First-principles data

## tetragonal BaO2 in I4/mmm, at 2.5 GPa
HSE06@PBE results
theoretical direct gap E$_{g}$,dir: 3.878 eV

## cubic perovskite rubidium zinc fluoride in Pm$\bar{3}$m, #221, lattice parameters set to KZnF$_{3}$ values
DFT-PBE results
theoretical direct gap E$_{g}$,dir: 5.241 eV